{"compound": "gas-phase dissociative ionization e⁻ + SeMeBr → SeBr⁺ + CH3 + 2 e⁻", "method": "r2SCAN-D4//ωB97X-D3(BJ)", "remark": "not checked against measurements", "thermochemical threshold Eth(0 K) [eV]": 11.37}
{"compound": "neutral loss of NCO on electron ionization of gaseous B(NCO)₃ (products: B(NCO)₂⁺ + NCO + 2 e⁻)", "method": "PBE0-D3(BJ)//ωB97X-D3(BJ)", "remark": "not checked against measurements", "thermochemical threshold Eth(0 K) [eV]": 12.25}